Computed values

At the PBEsol+D3(BJ) level, In2BP2Sb in P3m1, no. 156 (remark: doubtful) shows a near-Fermi-level density of states (DOS, window half-width ≈ 0.2 eV) of 0.292 states/eV per atom. At the r2SCAN level, CaNiSi3 in I4mm, no. 107 shows a near-Fermi-level density of states (DOS, window half-width ≈ 0.2 eV) of 0.276 states/eV per atom, an unscreened plasma energy averaged over polarisation directions of 4.875 eV, a ħω_p,ab of 5.292 eV, a c-axis Drude plasma frequency of 3.909 eV, a direction-averaged resistivity scaling figure of merit (ρ0λ) of 15.73 10⁻¹⁶ Ω m² and a ρ0λ within the basal plane of 14.09 10⁻¹⁶ Ω m². At the rVV10 level, In3Te4 in R-3m, no. 166 (+1% biaxial strain in the (0001) plane) shows a near-Fermi-level density of states (DOS, window half-width ≈ 0.2 eV) of 0.292 states/eV per atom, an E_strained − E_unstrained of 1.155 meV atom⁻¹ and an average in-plane normal stress (+ tensile, − compressive) of 0.573 GPa. According to PBEsol, Cu2HgSnSe3Te in Cm, no. 8 (-1% biaxial strain in the (010) plane) has a near-Fermi-level density of states (DOS, window half-width ≈ 0.2 eV) of 0.091 states/eV per atom, an E_strained − E_unstrained of 1.492 meV atom⁻¹ and an average in-plane normal stress (+ tensile, − compressive) of -0.934 GPa. According to LDA, LaGaAl3 in I4mm, no. 107 has a near-Fermi-level density of states (DOS, window half-width ≈ 0.2 eV) of 0.436 states/eV per atom. According to MN15-L, antiperovskite La3InO (+2.25% uniaxial strain along [110], other dimensions held) has a near-Fermi-level density of states (DOS, window half-width ≈ 0.2 eV) of 0.585 states/eV per atom. At the HISS level, MgAgZn in I4mm, no. 107 (on the lattice of MgRhZn) (remark: doubtful: the k-mesh, or the interpolation on it, may be too coarse) shows a near-Fermi-level density of states (DOS, window half-width ≈ 0.2 eV) of 0.225 states/eV per atom and a ⟨vF⟩ of 11.36 10⁵ m/s. According to HSE06, TiNbSi in I4mm, no. 107 has a near-Fermi-level density of states (DOS, window half-width ≈ 0.2 eV) of 0.693 states/eV per atom and a ⟨vF⟩ of 3.181 10⁵ m/s. According to PBEsol, PdNi2Sn4 in R-3m (at 12 GPa) has a near-Fermi-level density of states (DOS, window half-width ≈ 0.2 eV) of 0.305 states/eV per atom. At the OFR2 level, WPt5Al4 in P4/mmm, no. 123 shows a near-Fermi-level density of states (DOS, window half-width ≈ 0.2 eV) of 0.523 states/eV per atom. At the r2SCAN+SOC level, CdCo2P2 in I4/mmm, no. 139 shows a near-Fermi-level density of states (DOS, window half-width ≈ 0.2 eV) of 0.603 states/eV per atom. At the HISS+SOC level, CoAuBi3 in P21/m, no. 11 (-1% biaxial strain in the (001) plane) shows a near-Fermi-level density of states (DOS, window half-width ≈ 0.2 eV) of 0.299 states/eV per atom. According to HSE06, V2AlC MAX phase in P63/mmc has a near-Fermi-level density of states (DOS, window half-width ≈ 0.2 eV) of 0.420 states/eV per atom. According to HSE12s+SOC, In2GaBi3 in Cm, no. 8 has a near-Fermi-level density of states (DOS, window half-width ≈ 0.2 eV) of 0.434 states/eV per atom. According to vdW-DF3-opt2, YZn2Si2 in C2/m, no. 12 has a near-Fermi-level density of states (DOS, window half-width ≈ 0.2 eV) of 0.330 states/eV per atom. According to r2SCAN, Mn2AlSi in I4mm, no. 107 has a near-Fermi-level density of states (DOS, window half-width ≈ 0.2 eV) of 0.546 states/eV per atom and a ⟨vF⟩ of 2.200 10⁵ m/s. According to rVV10, NbSnS2Se2 in P-3m1 (+2.4% biaxial strain in the (0001) plane, other dimensions held) has a near-Fermi-level density of states (DOS, window half-width ≈ 0.2 eV) of 0.466 states/eV per atom, an E_strained − E_unstrained of 12.04 meV atom⁻¹ and an average in-plane normal stress (+ tensile, − compressive) of 3.285 GPa. At the PBEsol level, ScZrF6 in Fm-3m, no. 225 shows a near-Fermi-level density of states (DOS, window half-width ≈ 0.2 eV) of 0.577 states/eV per atom, an arithmetic mean of the Voigt and Reuss shear moduli of 33.46 GPa, a VRH-averaged elastic modulus E of 89.57 GPa, an elastic stiffness constant C11 of 244.7 GPa, an elastic stiffness constant C12 of 16.36 GPa and an elastic stiffness constant C44 of 9.76 GPa. At the AM05 level, Mn2Co3Ga in Cmmm shows a near-Fermi-level density of states (DOS, window half-width ≈ 0.2 eV) of 0.580 states/eV per atom, a spin polarization around the Fermi energy of 64.71 % and a maximum spin magnetic moment on a single atom of 2.765 μB. According to PBEsol, CaCd2In in Fm-3m, no. 225 has a near-Fermi-level density of states (DOS, window half-width ≈ 0.2 eV) of 0.349 states/eV per atom, an arithmetic mean of the Voigt and Reuss shear moduli of 13.14 GPa, a VRH-averaged elastic modulus E of 35.96 GPa, an elastic stiffness constant C11 of 51.40 GPa, an elastic stiffness constant C12 of 42.42 GPa and an elastic stiffness constant C44 of 25.97 GPa. According to PBEsol, ordered CGe0.4Si0.6 in Imm2, no. 44 has a near-Fermi-level density of states (DOS, window half-width ≈ 0.2 eV) of 0.312 states/eV per atom. At the PBEsol level, TaAu in P4/nmm, no. 129 (+1.2% uniaxial strain along [100]) shows a near-Fermi-level density of states (DOS, window half-width ≈ 0.2 eV) of 0.757 states/eV per atom, a ⟨vF⟩ of 5.221 10⁵ m/s, an E_strained − E_unstrained of 1.728 meV atom⁻¹ and a tension-positive uniaxial stress of 2.186 GPa. At the HSE06 level, Mo3Rh in Pm-3n, no. 223 shows a near-Fermi-level density of states (DOS, window half-width ≈ 0.2 eV) of 0.742 states/eV per atom. According to r2SCAN, HfGe3Zr4N2 in Fmmm, no. 69 has a near-Fermi-level density of states (DOS, window half-width ≈ 0.2 eV) of 0.654 states/eV per atom. According to PBEsol, Ni3Sn in P63/mmc (+1.6% biaxial strain in the (10-10) plane) has a near-Fermi-level density of states (DOS, window half-width ≈ 0.2 eV) of 0.625 states/eV per atom, an E_strained − E_unstrained of 6.423 meV atom⁻¹ and an average in-plane normal stress (+ tensile, − compressive) of 4.983 GPa. At the r2SCAN+SOC level, Co2NiCdN in P4/mmm (on the lattice of Co2NiZnN) shows a near-Fermi-level density of states (DOS, window half-width ≈ 0.2 eV) of 0.502 states/eV per atom, a maximum spin magnetic moment on a single atom of 1.346 μB and a magnitude of the largest atomic orbital magnetic moment of 0.021 μB. At the r2SCAN+rVV10 level, MgRhCuSn in F-43m shows a near-Fermi-level density of states (DOS, window half-width ≈ 0.2 eV) of 0.380 states/eV per atom, a ⟨vF⟩ of 8.487 10⁵ m/s, an unscreened plasma energy averaged over polarisation directions of 6.885 eV and a direction-averaged resistivity scaling figure of merit (ρ0λ) of 9.034 10⁻¹⁶ Ω m². At the r2SCAN level, orthorhombic nickel germanide in Pnma, no. 62 (-0.8% biaxial strain in the (010) plane) shows a near-Fermi-level density of states (DOS, window half-width ≈ 0.2 eV) of 0.298 states/eV per atom, an E_strained − E_unstrained of 0.729 meV atom⁻¹ and an average in-plane normal stress (+ tensile, − compressive) of -1.335 GPa. According to LDA, HfTiSe2Te2 in P-3m1, no. 164 (+1.5% uniaxial strain along [11-20]) has a near-Fermi-level density of states (DOS, window half-width ≈ 0.2 eV) of 0.433 states/eV per atom, an E_strained − E_unstrained of 1.096 meV atom⁻¹ and a tension-positive uniaxial stress of 1.193 GPa. At the LDA level, BaMgAu in P-6m2 shows a near-Fermi-level density of states (DOS, window half-width ≈ 0.2 eV) of 0.625 states/eV per atom and a ⟨vF⟩ of 5.309 10⁵ m/s. According to PBEsol, Ta3NbW2C3 in P3m1, no. 156 has a near-Fermi-level density of states (DOS, window half-width ≈ 0.2 eV) of 0.354 states/eV per atom, an arithmetic mean of the Voigt and Reuss shear moduli of 155.5 GPa, a VRH-averaged elastic modulus E of 394.6 GPa, an elastic stiffness constant C11 of 505.7 GPa, an elastic stiffness constant C12 of 162.8 GPa and an elastic stiffness constant C13 of 174.4 GPa. At the PBEsol level, tungsten dioxide in Fm-3m, no. 225 shows a near-Fermi-level density of states (DOS, window half-width ≈ 0.2 eV) of 1.407 states/eV per atom, a ⟨vF⟩ of 2.107 10⁵ m/s, an unscreened plasma energy averaged over polarisation directions of 4.687 eV and a direction-averaged resistivity scaling figure of merit (ρ0λ) of 5.495 10⁻¹⁶ Ω m².